First-principles data

Crystal	System	Method	Quadrupole coupling eQVzz/h of ¹¹B [MHz]	Field-gradient asymmetry η	Net spin on the atom (in its Voronoi cell) [electrons]	Net s spin on the atom (in its PAW sphere) [electrons]	Net p spin on the atom (in its PAW sphere) [electrons]
zincblende BN	(Mg$_{B}$ + V$_{N}$) complex, charge -1, spin 1/2, about Cs symmetry, nucleus: B with 4 N at 1.54 to 1.57 Å, 2.45 Å from the atom with the most spin, mean of 2 alike	DFT-HSE06	-0.21	0.52	0.019	0.004	0.011